Simulation summary

Q: What does Boltzmann equation in r²SCAN give for the lithium thallium telluride LiTlTe2 (space group I-42d) (temperature: 300)?
A: The mean κ_lat at T = 300 K obtained by solving the phonon Boltzmann equation with r2SCAN force constants is 2.20 W/m·K, the r2SCAN BTE phonon thermal conductivity κph in the direction of poorest heat conduction at 300 K is 2.12 W/m·K, the highest-to-lowest directional ratio of lattice thermal conductivity κl at 300 K obtained by solving the BTE with r2SCAN force constants is 1.11, the r2SCAN Boltzmann-equation mean phonon linewidth relative to frequency at 300 K is 1.90 % and the Wigner coherence term as a fraction of the total lattice thermal conductivity at 300 K (r2SCAN, Boltzmann transport) is 3.00 %.

Q: What does Boltzmann equation in r²SCAN give for Ga4ZnON4 (space group Cmc21) (temperature: 300)?
A: The r2SCAN Boltzmann-equation mean phonon linewidth relative to frequency at 300 K is 0.44 % and the Wigner coherence term as a fraction of the total lattice thermal conductivity at 300 K (r2SCAN, Boltzmann transport) is 0.56 %.

Q: What does r²SCAN give for the (1 2 0) surface plane of orthorhombic perovskite MnCeO3?
A: The surface energy γ is 1.24 J m⁻².

Q: What does HSE06+D3 give for Te2Se (space group R3m) (remark: without LO-TO splitting)?
A: The highest optical phonon frequency at Γ is 218 1/cm.

Task: estimate the r²SCAN result for the scandium iridium selenide ScIrSe3 (space group P21/c) (spin polarization neglected).
Answer: bulk elastic modulus 98 GPa

Task: estimate the Boltzmann equation in the hybrid HSE06 result for Mg2SeS (space group P-4m2) (temperature: 300).
Answer: orientationally averaged κph at T = 300 K from the BTE with HSE06 force constants 20.22 W/m·K, smallest principal value of the lattice thermal conductivity tensor at 300 K (HSE06) 17.4 W/m·K, ratio of largest to smallest principal lattice thermal conductivity at 300 K from the phonon Boltzmann equation at the HSE06 level 1.25, average phonon linewidth-to-frequency ratio at 300 K from the Boltzmann transport equation with HSE06 0.72 % and relative weight of the Wigner coherence term in κ_lat at 300 K (BTE with the HSE06 hybrid functional) 0.40 %

Q: What does r²SCAN+rVV10 give for LaTe2S (space group I41/amd)?
A: The density is 6.16 g/cm3, the decomposition energy ΔEd (compound minus competing phases) is -21 meV/atom, the cohesive energy of the solid is 4.57 eV atom⁻¹ and the DOS at the Fermi level is 0.16 per eV per atom.

Task: estimate the r²SCAN+rVV10, from the optical spectrum result for Er7Ga2Si6 (space group Immm) (wavelength: 633, thickness: 10).
Answer: Drude plasma frequency 3.24 eV

Q: What does r²SCAN+U give for V12Ir8Rh3AlO48 (space group C2/m) (temperature: 300, grain: 50)?
A: The four-phonon scattering fraction for heat-carrying modes at 300 K from the Boltzmann transport equation with r2SCAN+U is 2.8 % and the mean free path at which the normalized cumulative κph reaches 0.5 at 300 K in r²SCAN+U BTE calculations is 219.6 nm.

Task: estimate the r²SCAN with the coupling to phonons result for Zr2Mo3Al intermetallic (space group P63/mmc) (spin-orbit: if heavy).
Answer: Sommerfeld coefficient γ (r2SCAN, SOC-corrected where applicable) 17.61 mJ/(mol K²)

Task: estimate the r²SCAN result for the (0001) surface plane of Ti5Ge2N8 (space group R-3m).
Answer: surface energy γ 0.06 J m⁻²

Q: What does r²SCAN give for BeAl2SiN4 (space group I-4) (temperature: 300, grain: 20)?
A: The r2SCAN Boltzmann-transport lattice thermal conductivity κl along the best-conducting direction at 300 K is 135.05 W/m·K, the directionally averaged lattice thermal conductivity κl at 300 K for a monoisotopic composition (Peierls–Boltzmann equation, r2SCAN) is 132.44 W/m·K, the 4ph scattering rate Γ_4ph normalised by the total rate for heat-carrying modes at 300 K (BTE with r2SCAN force constants) is 2.0 %, the mean free path above which phonons carry half of the heat at 300 K (Boltzmann transport, r²SCAN) is 177.2 nm, the phononic thermal conductivity κph parallel to the crystallographic a axis at 300 K from the BTE at the r2SCAN level is 135.05 W/m·K and the component of the lattice thermal conductivity tensor along b at 300 K (DFT-r2SCAN, BTE) is 135.05 W/m·K.

Task: estimate the the Boltzmann equation for a metal (on r²SCAN's electron-phonon coupling, with PBEsol's spin-orbit correction) result for ScHfN2 (space group P4/mmm) (spin-orbit: if heavy).
Answer: resistivity due to electron-phonon scattering at 300 K 10.21 μΩ·cm, electrical resistivity due to phonon scattering at 300 K in the direction of highest conductivity (r²SCAN plus any spin-orbit coupling correction) 9.68 μΩ·cm, r2SCAN electrical resistivity anisotropy ratio (max/min, including any SOC correction) 1.09, electron mean free path λ at 300 K (r2SCAN, with any SOC correction) 11.0 nm, τ_Drude (300 K, r2SCAN, SOC-corrected where applicable) 10.3 fs and r2SCAN resistivity of a square wire of width 8 nm at 300 K, including any spin-orbit correction 19.1 μΩ·cm

Q: What does HSE06 give for Mg2Si5O12 (space group P2/c)?
A: The computed minimum vertical gap between the valence and conduction bands is 6.96 eV.

Task: estimate the r²SCAN+rVV10 result for chalcostibite-type CuSbSe2.
Answer: density 6.09 g/cm3, decomposition energy ΔEd (compound minus competing phases) 84 meV/atom and cohesive energy of the solid 3.24 eV atom⁻¹

Task: estimate the r²SCAN result for SO2Cl2 (space group Fdd2) (element: S, hole: whole).
Answer: energy separation from the first inflection point to the first maximum 1.6 eV

Task: estimate the r²SCAN result for Rb3Au7 intermetallic (space group Cmmm).
Answer: resistivity ρ at 300 K 35.2 μΩ·cm

Q: What does r²SCAN, from the optical spectrum give for the copper zinc selenide CuZnSe2 (space group P-4m2)?
A: The Drude plasma frequency is 2.57 eV.

Q: What does r²SCAN+U give for the vanadium oxide VO (space group C2/m)?
A: The E_f is -2.00 eV atom⁻¹.
Experiment gives VO (NaCl type, Fm-3m) a formation enthalpy of -431.79 kJ/mol, or -2.2376 eV/atom (298.15 K, combustion calorimetry).

Task: estimate the r²SCAN result for the (0 0 1) surface plane of tantalum niobium oxide TaNb2O3 (space group P4/mmm).
Answer: surface energy γ 1.67 J m⁻²

Task: estimate the HSE06+D3 result for CuCdAuSiTe4 (space group I-4).
Answer: computed electronic band gap 1.18 eV

Task: estimate the r²SCAN result for the (1 0 1) surface plane of Re4W3Al4NaO27 (space group P21).
Answer: surface energy γ 1.16 J m⁻²

Q: What does Boltzmann equation in r²SCAN+rVV10 give for the aluminum antimonide AlSb (space group Pbam) (temperature: 300)?
A: The mean κ_lat at T = 300 K obtained by solving the phonon Boltzmann equation with r2SCAN force constants is 18.52 W/m·K, the smallest principal value of the lattice thermal conductivity tensor at 300 K from r²SCAN with van der Waals interactions is 15.3 W/m·K, the lattice thermal conductivity anisotropy κ_max/κ_min at 300 K (dispersion-corrected r2SCAN) is 1.6, the mean fractional phonon linewidth ⟨Γ/ω⟩ at T = 300 K from vdW-corrected r²SCAN is 0.3 % and the Wigner coherence term as a fraction of the total lattice thermal conductivity at 300 K (r2SCAN, Boltzmann transport) is 0.63 %.
Experimentally, AlSb (F-43m) has a thermal conductivity of 0.57 W/(cm K) (300 K, lattice part).

Task: estimate the Boltzmann equation in r²SCAN result for the cobalt aluminum oxide Co2Al4O9 (space group P-3c1) (temperature: 300).
Answer: mean κ_lat at T = 300 K obtained by solving the phonon Boltzmann equation with r2SCAN force constants 29.04 W/m·K, r2SCAN phonon thermal conductivity κph in the direction of poorest heat conduction at 300 K 28.0 W/m·K, highest-to-lowest directional ratio of lattice thermal conductivity κl at 300 K obtained by solving the BTE with r2SCAN force constants 1.06, r2SCAN Boltzmann-equation mean phonon linewidth relative to frequency at 300 K 0.56 % and Wigner coherence term as a fraction of the total lattice thermal conductivity at 300 K (r2SCAN, Boltzmann transport) 2.33 %